Computed values

* ZrS2 (P4_2/nmc, #137): GFN1-xTB (tight binding) computed minimum direct band gap 0.726 eV
* Ba2SnTiO6 (P4/mmm), at 16 GPa: HSE06 computed minimum direct band gap 3.543 eV